Calculated properties

r2SCAN with HSE06 band edges gives a ReO3 contact on GaN (0001) (remark: this method failed its lab check) an electron barrier of 0.28 eV and a hole barrier of 2.88 eV. r2SCAN+rVV10 with HSE06 band edges predicts that the W (110)/β-YF3-type YF3 (001) interface has an electron barrier of 3.68 eV. r2SCAN+rVV10 with HSE06 band edges predicts that Fe (110) on top of GdVO4 (100) (remark: this method failed a lab check: a barrier's change between two metals on one substrate; 4f levels left out) has an electron barrier of 0.70 eV and a hole barrier of 3.76 eV. r2SCAN+rVV10 with HSE06 band edges predicts that TaIrTe4 (001) on top of CuInSe2 (101) (remark: this method failed a lab check: a barrier's change between two metals on one substrate) has an electron barrier of 0.14 eV and a hole barrier of 0.60 eV. r2SCAN+rVV10 with HSE06 band edges predicts that Co2FeAl (110) on top of AlGaAs2 (100) [zincblende (110)] (remark: this method failed a lab check: a barrier's change between two metals on one substrate) has an electron barrier of 0.80 eV and a hole barrier of 0.95 eV. r2SCAN with HSE06 band edges gives a PdSi contact on InAs (110) (remark: this method failed a lab check: a barrier's change between two contacts on one III–V crystal; this method failed a lab check: a barrier's change between two nitrides or other such compounds on Si or Ge) an electron barrier of -0.46 eV and a hole barrier of 0.71 eV. r2SCAN+rVV10 with HSE06 band edges gives PtSi (100) on top of cubic CdSe (110) (remark: this method failed a lab check: a barrier's change between two metals on one substrate) an electron barrier of 0.18 eV and a hole barrier of 1.21 eV. r2SCAN with HSE06 band edges gives ErPt3 on GaSb(001) (remark: this method failed its lab check; 4f levels left out) an electron barrier of 0.46 eV and a hole barrier of 0.08 eV. r2SCAN+rVV10 with HSE06 band edges predicts that the Tl (0001)/zircon-type YVO4 (100) interface has an electron barrier of 0.25 eV. r2SCAN+rVV10 with HSE06 band edges predicts that phosphorene monolayer on a PdTe2 electrode (remark: this method failed a lab check: a barrier's change between two contacts, against spectra) has an electron barrier of 0.797 eV and a hole barrier of 0.72 eV. r2SCAN with HSE06 band edges gives a NbIr3 contact on SiGe (110) (remark: this method failed its lab check) an electron barrier of 0.79 eV and a hole barrier of 0.24 eV. r2SCAN with HSE06 band edges gives a Hf4CuSi4 contact on AlSb (110) (remark: this method failed its lab check) an electron barrier of 0.79 eV and a hole barrier of 0.78 eV. r2SCAN+rVV10 with HSE06 band edges gives TiN(001) on ThO2(111) (fluorite structure) an electron barrier of 1.64 eV. r2SCAN with HSE06 band edges gives Mg2La on InP(001) (remark: this method failed its lab check) an electron barrier of 0.05 eV and a hole barrier of 1.29 eV. r2SCAN+rVV10 with HSE06 band edges predicts that Ni(001) on Sn-ended CaSnO3(010) (orthorhombic perovskite structure) has an electron barrier of 1.43 eV. r2SCAN with HSE06 band edges gives VN on AlP(001) (remark: this method failed a lab check: a barrier's change between two contacts on one III–V crystal; this method failed a lab check: a barrier's change between two nitrides or other such compounds on Si or Ge) an electron barrier of 1.06 eV and a hole barrier of 1.20 eV. r2SCAN with HSE06 band edges gives Pt3Sn on H-terminated diamond(001) (remark: this method failed its lab check) an electron barrier of 4.74 eV and a hole barrier of 0.56 eV. r2SCAN with HSE06 band edges predicts that a ScPd3 contact on SiGe (110) (remark: this method failed its lab check) has an electron barrier of 0.61 eV and a hole barrier of 0.42 eV. r2SCAN with HSE06 band edges gives TaPd3 on GaP(001) (remark: this method failed its lab check) an electron barrier of 1.14 eV and a hole barrier of 1.09 eV. r2SCAN+rVV10 with HSE06 band edges gives ZrH2 (112) on top of HfO2 (001) [Pbca] (remark: this method failed a lab check: a barrier's change between two metals on one substrate) an electron barrier of 1.04 eV and a hole barrier of 4.97 eV. r2SCAN+rVV10 with HSE06 band edges predicts that Co2MnGe (110) on top of cubic CdS (110) (remark: this method failed a lab check: a barrier's change between two metals on one substrate) has an electron barrier of -0.19 eV and a hole barrier of 2.30 eV. r2SCAN+rVV10 with HSE06 band edges predicts that PrHg (110) on top of cubic CdSe (110) (remark: this method failed a lab check: a barrier's change between two metals on one substrate; 4f levels left out) has an electron barrier of -0.32 eV and a hole barrier of 1.71 eV. r2SCAN with HSE06 band edges predicts that an Yb3Si5 contact on CdS (0001) (remark: this method failed a lab check: a barrier's change between two contacts on one III–V crystal; this method failed a lab check: a barrier's change between two nitrides or other such compounds on Si or Ge) has an electron barrier of -0.36 eV and a hole barrier of 2.52 eV. r2SCAN+rVV10 with HSE06 band edges gives Rh(111) on CaMoO4(001) (scheelite structure) an electron barrier of 1.04 eV.